Compound, Symmetry, Theory, Volume [Å³/atom]
Ti2N2S, "P-3m1, No. 164", TM, 12
Mo3S4Se2, "Cm, No. 8", PET-MAD-S 1.6+D3(BJ) (machine-learned potential), 19